bct Sn (space group I4/mmm) / WC / density of states within about 0.2 eV of the Fermi level 0.531 states/eV per atom / mean Fermi velocity 15.09 10⁵ m/s
Al5P2Sb3 (space group Imm2) / sX-LDA / calculated band gap 0.77 eV
Heusler HfCu2Al (space group Fm-3m) / GAM / density of states within about 0.4 eV of the Fermi level 0.311 states/eV per atom
Ru4IrPtNi2Al8 (space group Fmm2) / r²SCAN / volume 13.0 Å³ per atom
Ga2PAs (space group Pmc2_1), neutral point defect Vac_P (site 1 of 2), 32-atom cell / N12 (remark: doubtful) / net spin moment of the cell 0.151 μB / largest spin moment on one atom 0.018 μB
InSbSTe2 (space group Pm) / r2SCAN+D3(BJ) / formation energy -0.36 eV per atom
SrIrRh2Ga4 (space group R-3m) / BEEF-vdW / density of states within about 0.4 eV of the Fermi level 0.400 states/eV per atom
Ba5SrO6 (space group C2/m) / r²SCAN (remark: doubtful) / electron effective mass 0.51 electron masses
Zr3RuO (space group Cmcm) / PBEsol / bulk modulus 173 GPa
CoRh3Pt2Al8 (space group Cm) / LDA (remark: doubtful: it includes the strain energy of another functional's geometry) / formation energy -0.88 eV per atom
MgRh3Zn2O8 (space group R-3m), neutral point defect Vac_Rh, 28-atom cell, from the pure elements / HSE06 (remark: doubtful: it includes the strain energy of another functional's geometry) / formation energy 5.63 eV
Ba2MgH6 (space group Fm-3m), (111) surface, 13.8 Å film / r²SCAN / electron affinity 0.76 eV
Ga3Al5Sb8 (space group R3m), neutral point defect Vac_Ga (site 3 of 3), 48-atom cell, from the pure elements / GAM (remark: doubtful: it includes the strain energy of another functional's geometry) / formation energy 1.84 eV
Ni5Cu (space group P4/mmm) / PBEsol+DMFT / largest lasting moment of a d shell in the paramagnet 0.315 μB / largest instantaneous moment of a d shell 1.041 μB / mass enhancement of the quasiparticles 2.198
Ba2OHI, film with its surfaces parallel to the (100) planes, about 12 Å thick (on the ordered crystal's own axes), with Sr for the outermost Ba / HSE06 / electron affinity 1.32 eV
CsSnF3 (space group Pnma), neutral point defect Vac_F (site 1 of 3), 40-atom cell / r2SCAN+D3(BJ)-ATM / net spin moment of the cell 1 μB / largest spin moment on one atom 0.048 μB
Ir4Co (space group I4/m) / HSE06 / density of states within about 0.2 eV of the Fermi level 0.484 states/eV per atom / spin polarisation near the Fermi level -7.61 % / largest spin moment on one atom 2.287 μB
Pd5AuInSb (space group Amm2) / r²SCAN / volume 16.5 Å³ per atom
FrNaS (space group Cmcm) / PBEsol / electron effective mass 0.23 electron masses
YZn2Ga (space group P6_3/mmc) / PBEsol / elastic constant C33 113.9 GPa / elastic constant C44 57.24 GPa / Poisson's ratio (Hill average) 0.274 / longitudinal speed of sound in a polycrystal 4.563 km/s / transverse speed of sound in a polycrystal 2.547 km/s / elastic Debye temperature 322.0 K
Ni3Cu4 (space group C2/m), (100) surface, 5.4 Å film / r²SCAN / surface energy 2.20 J/m²
Ba2SH2 (space group P-3m1) / PET-MAD-S 1.6 (machine-learned potential) / shear modulus (Hill average) 25.03 GPa / Young's modulus (Hill average) 60.88 GPa / Poisson's ratio (Hill average) 0.216 / longitudinal speed of sound in a polycrystal 4.152 km/s / transverse speed of sound in a polycrystal 2.499 km/s / elastic Debye temperature 279.3 K
Co2Pt (space group Pnma), (100) surface, 5.1 Å film / PBEsol+DMFT / largest lasting moment of a d shell in the paramagnet 1.582 μB / largest instantaneous moment of a d shell 1.885 μB / mass enhancement of the quasiparticles 4.171
Y2MnAuC (space group P4/mmm), point defect N_C, 1 in 6 / SOGGA / density of states within about 0.4 eV of the Fermi level 0.656 states/eV per atom / net spin moment of the cell 0.001 μB / largest spin moment on one atom 2.923 μB
CaAg2Zn2 (space group I4/mmm), (100) surface, 4.1 Å film / HSE06 / calculated band gap 0.00 eV
CdMgZnO3 (space group Cmc21) / PBEsol / electron effective mass 0.20 electron masses
AgFeF4 (space group Cmcm), point defect Mn_Fe, 1 in 6 / r2SCAN+rVV10 (remark: not the ground state) / calculated widest gap near the Fermi level 0.626 eV / calculated gap between filled and empty levels 0.626 eV
BaCuSi (space group P-6m2), (11-20) surface, 10.3 Å film / r²SCAN / density of states within about 0.2 eV of the Fermi level 0.723 states/eV per atom
Ba2MgB2S6 (space group C2/m) / PBEsol / volume 21.8 Å³ per atom
Mg3Cd4S6Se (space group Cm) / HSE06 / calculated widest gap near the Fermi level 2.595 eV / calculated gap between filled and empty levels 2.595 eV
Ti5Pt3Ni2Ge5 (space group C2), neutral point defect Vac_Ge (site 3 of 3), 30-atom cell, from the pure elements / r²SCAN / formation energy 4.45 eV
TaNbPt4 (space group Cmmm) / PBEsol+DMFT / largest lasting moment of a d shell in the paramagnet 0.102 μB / largest instantaneous moment of a d shell 1.682 μB / mass enhancement of the quasiparticles 1.036